Simulation summary

NaGeVO5 (Cc) | r2SCAN meta-GGA | density 3.96 g/cm^3 | signed distance to the hull of all other phases (positive above) 59 meV/atom | cohesive energy of the solid 5.17 eV atom⁻¹
WMoC2 (Pmm2) | r2SCAN meta-GGA | density 12.15 g/cm^3 | signed distance to the hull of all other phases (positive above) 1 meV/atom | Fermi-level density of states 0.175 per eV per atom
KBaCaNbO5 (P4/nmm) | r2SCAN meta-GGA | density 4.57 g/cm^3 | cohesive energy of the solid 5.63 eV atom⁻¹
boracic acid (H3BO3) (P6/m) | GGA-PBE | density 1.11 g/cm^3 | signed distance to the hull of all other phases (positive above) -15 meV/atom | cohesive energy of the solid 4.76 eV atom⁻¹; vs lab value: H3BO3 (P-1): cohesive energy 3057.5 kJ/mol, or 4.527 eV per atom (298 K, standard enthalpy of atomisation); H3BO3 (sassolite, P-1): density 1.48 g/cm³ (293 K)
LiPd2GaO6 (P-31m) | r2SCAN meta-GGA | density 5.32 g/cm^3 | cohesive energy of the solid 4.06 eV atom⁻¹
Sr2TaVO6 (C2/m) | r²SCAN+U | density 6.70 g/cm^3 | signed distance to the hull of all other phases (positive above) -46 meV/atom
CaCoO3 (Fdd2) | r2SCAN meta-GGA | density 4.18 g/cm^3 | signed distance to the hull of all other phases (positive above) 193 meV/atom | cohesive energy of the solid 4.90 eV atom⁻¹
Ba(N3)Cl (P21/m) | r2SCAN meta-GGA | density 3.67 g/cm^3 | signed distance to the hull of all other phases (positive above) 17 meV/atom | cohesive energy of the solid 4.62 eV atom⁻¹
Y2(OH)2F4·3H2O (C2/m) | r²SCAN+rVV10 | density 3.27 g/cm^3 | signed distance to the hull of all other phases (positive above) 29 meV/atom | cohesive energy of the solid 4.66 eV atom⁻¹
LaTiGe3 (P63/mmc) | r2SCAN meta-GGA | density 6.58 g/cm^3 | signed distance to the hull of all other phases (positive above) -55 meV/atom | cohesive energy of the solid 4.83 eV atom⁻¹ | Fermi-level density of states 0.25 per eV per atom
CaAu5 (F-43m) | r2SCAN meta-GGA | density 14.38 g/cm^3 | cohesive energy of the solid 3.64 eV atom⁻¹ | Fermi-level density of states 0.25 per eV per atom
Ti5Ga3 (P63/mcm) | GGA-PBE | density 5.59 g/cm^3 | signed distance to the hull of all other phases (positive above) 13 meV/atom | cohesive energy of the solid 4.70 eV atom⁻¹ | Fermi-level density of states 1.21 per eV per atom
KAsSeS (Cc) | rev-vdW-DF2 | density 3.17 g/cm^3 | signed distance to the hull of all other phases (positive above) 2 meV/atom
Ti7Ta2C6 (R-3) | r2SCAN meta-GGA | density 6.94 g/cm^3 | cohesive energy of the solid 7.12 eV atom⁻¹ | Fermi-level density of states 0.686 per eV per atom
LuNi2O4 (I41/a) | r2SCAN meta-GGA | density 8.33 g/cm^3 | signed distance to the hull of all other phases (positive above) 15 meV/atom | cohesive energy of the solid 5.67 eV atom⁻¹ | Fermi-level density of states 0.11 per eV per atom
RuAsTe (P21/c) | r2SCAN meta-GGA | density 8.43 g/cm^3 | signed distance to the hull of all other phases (positive above) -50 meV/atom | cohesive energy of the solid 4.29 eV atom⁻¹; vs lab value: density 8.58 g/cm³ (arsenopyrite type, 298 K, X-ray density)